Simulation summary

| formula | space group | system | theory | remark | lowest stable charge [e] |
|---|---|---|---|---|---|
| m-ZrO₂ | - | Re substitutional on Zr (Re_Zr) | HSE | - | -3 |
| ordered In₀.₅Al₀.₅P | #115 | W substitutional on In (W_In) | DD-RSH-CAM | - | -1 |
| 1T-HfS₂ | #164 | interstitial Ti atom (Tiᵢ) | HSE | a lower state may be missing; a further charge may be stable; this method missed its lab check | 0.00 |
| ordered AlSb₀.₁₂₅As₀.₈₇₅ | #216 | Rh substitutional on Al (Rh_Al), ordered alloy, 16e site, 3 As + 1 Sb neighbours at a mean 2.49 Å | DD-RSH-CAM | - | -1 |
| ordered Ga₀.₈₇₅Al₀.₁₂₅As | #216 | Ta substitutional on Al (Ta_Al), atomically ordered alloy | DD-RSH-CAM | - | 0.00 |
| tellurobismuthite (Bi₂Te₃) | - | interstitial Ni atom (Niᵢ) | HSE | a lower state may be missing; a further charge may be stable; this method missed its lab check | 0.00 |
| Al₇BN₈ | #8 | interstitial Ta atom (Taᵢ), atomically ordered alloy | DD-RSH-CAM | a lower state may be missing; the carriers may be the host's own; a charge may not be stable; this method missed its lab check | -2 |
| ordered In₀.₂₅Al₀.₇₅As | #215 | interstitial Mo atom (Moᵢ), atomically ordered alloy | r²SCAN with HSE06 band edges | a lower state may be missing; a further charge may be stable | 0.00 |
| In3AlAs4 | P-43m | Ir on Al's site, an ordered alloy | DD-RSH-CAM | - | -1 |
| stibnite (Sb₂S₃) | - | interstitial As atom (Asᵢ) | DD-RSH-CAM | a lower state may be missing; this method missed its lab check | -3 |
| ordered Sc₀.₁₂₅Al₀.₈₇₅N | #8 | Ir substitutional on Al (Ir_Al), ordered alloy, Wyckoff position 2a, coordinated by 4 N at an average distance of 1.91 Å | HSE | a charge may not be stable | -4 |
| luzonite-type Ga₀.₇₅Al₀.₂₅As | - | interstitial Zn atom (Znᵢ), atomically ordered alloy | DD-RSH-CAM | a further charge may be stable; a lower state may be missing; the guest may have taken a host atom's site; this method missed its lab check | 0.00 |
| MgAl2O4 spinel | Fd-3m | interstitial Si | DD-RSH-CAM | a lower state may be missing; this method missed its lab check | -2 |
| GaP | - | interstitial B atom (Bᵢ) | r²SCAN with HSE06 band edges | a lower state may be missing; a further charge may be stable | -1 |
| ordered Ga₀.₅Al₀.₅Sb | #115 | As substitutional on Ga (As_Ga), atomically ordered alloy | DD-RSH-CAM | - | 0.00 |